Simulation summary

Task: estimate the MPB, on r²SCAN with the gap of HSE06 result for hexagonal lithium borocarbide (P6₃/mmc, hexagonal).
Answer: minimum waveguide pitch (two guides, λ = 1550 nm) 1070 nm

Q: What does MPB, on r²SCAN with the gap of HSE06 give for monoclinic AgCuSb₂Se₄ (P2₁/c, monoclinic)?
A: The minimum waveguide pitch (two guides, λ = 1550 nm) is 895 nm.

Q: What does MPB, on r²SCAN with the gap of HSE06 give for monoclinic SnGe₇B₂₄ (Cm, monoclinic)?
A: The minimum waveguide pitch (two guides, λ = 1550 nm) is 1059 nm.

Task: estimate the MPB, on r²SCAN+rVV10 with the gap of HSE06 result for trigonal WBSe₃ (P3̄m1, trigonal).
Answer: minimum waveguide pitch (two guides, λ = 1550 nm) 1008 nm

Task: estimate the MPB, on r²SCAN+rVV10 with the gap of HSE06 result for Zn6GaAlSb4Te5 (P21) (gap: HSE06, wavelength: 1550, height: 310).
Answer: minimum waveguide pitch (two guides, λ = 1550 nm) 1150 nm

Task: estimate the MPB, on r²SCAN with the gap of HSE06 result for monoclinic Ag₂Ge₂Sb₂Se₅S (Pc, monoclinic).
Answer: minimum waveguide pitch (two guides, λ = 1550 nm) 886 nm

Q: What does MPB, on r²SCAN with the gap of HSE06 give for tetragonal AgGa₂P₅ (I4̄2m, tetragonal)?
A: The minimum waveguide pitch (two guides, λ = 1550 nm) is 995 nm.